DFT results

A surface Ru atom (bonded to 9 Ru, and to N of the adsorbate; level with the adsorbate-free surface's top heavy atom; one of 2 alike) beside the adsorbed product of the step Ta(NMe2)5 → Ta(NMe2)4* + NMe2* on clean (0001) surface of ruthenium (surface coverage 0.99 nm⁻²) was studied in r²SCAN+rVV10 (remark: the product may have lower forms), where its lower end of the Ru–Ru bond-length range equals 2.59 angstrom, its Ru-Ru bond length (max) equals 2.76 angstrom and its Ru(surface)-N(adsorbate) bond distance equals 2.16 angstrom.